Simulation summary

MgNiW2O8 [P1, #1] by r²SCAN+U (remark: Some of its fitted couplings may be false, so none of these values can be relied on) → mean Ni spin moment together with the spin it induces in its surroundings 2 μB
Y3Pt7Au2 [R-3m, #166] by r²SCAN → C_abs/V of a small sphere in water (400–700 nm) 14 μm²/μm³, C_abs/V of a small sphere in water (700–1350 nm) 4.4 μm²/μm³
Ru3AuAl4 [Pmmm, #47] by r²SCAN → imaginary dielectric function ε_2 (interband only) at 0.5 eV 23, imaginary dielectric function ε_2 (interband only) at 0.75 eV 18, imaginary dielectric function ε_2 (interband only) at 1 eV 13, imaginary dielectric function ε_2 (interband only) at 1.25 eV 13, imaginary dielectric function ε_2 (interband only) at 1.5 eV 12, imaginary dielectric function ε_2 (interband only) at 2 eV 16
Cu2HgSiTe2S2 [C2, #5] by r²SCAN + spin-orbit coupling → valence-band spin splitting Δ_v 0.00 meV, VB spin-splitting coefficient α 0.27 eV Å, conduction-band spin splitting 0.00 meV, spin-splitting parameter α of the conduction band 0.32 eV Å
Ca4RhAu2 [R-3m] by r²SCAN → elastic shear modulus 21.8 GPa, Young's modulus (Y) 56.6 GPa, Poisson ratio (ν) 0.30, mass density 6.15 g cm⁻³, bulk modulus of elasticity 47.3 GPa, elastic anisotropy index Aᵁ 0.32
Ba6N3Br2Cl [C2/m] by r²SCAN+rVV10 → formation energy -1.55 eV per atom
Bi6GeSe10 [R-3m, #166] by r²SCAN+rVV10 → effective mass of electrons 0.19 m₀
HfVSe4 [P2/m] by r²SCAN+rVV10 → magnetic moment per atom 0.19 μB per atom
Ni2ZrSb [P63/mmc] by r²SCAN → unscreened plasma energy of the conduction electrons 3.15 eV, minimum principal-axis bare plasma energy ħω_p,min 1.86 eV, solar absorptance of an opaque sample 50 %, fraction of daylight transmitted by a 10-nm-thick film 26 %, interband ε_2 averaged over 800–2500 nm 21
Sc2Au [P-62m, #189] by r²SCAN → CIE L* 71, colour parameter a* 7, CIELAB yellow-blue coordinate b* -2, colour coordinate C* (CIELAB) 7
L21 Ni2HfGa by r²SCAN → n(Ga 4p) per atom summed over filled states 2.7, occupied Ga 4p band centre relative to E_F -3.62 eV
Y2CrO6 [C2/c, #15] by r²SCAN → second-order elastic constant C46 11.2 GPa